Formula, Case, Method, Remark, Nuclear quadrupole interaction constant C_Q(¹¹⁵In) [MHz]
underdense amorphous InGaZnO4 of density 5.53 g/cm³, "In atom (bonded to 6 O; 3.98 Å from the defect) at an O vacancy holding one H (charge -1; as H on metal; the missing O was bonded to 4 In; nearest metals In at 1.9 Å, In at 2.0 Å, In at 2.5 Å, In at 2.7 Å and Ga at 3.6 Å)", HSE06 on r2SCAN geometries, "such values missed their lab check, which had only other elements; a learned potential made the glass; metals trap two of the electrons, and in HSE06 such forms are almost never as stable as charge +1; includes a lasting rearrangement of the glass", 187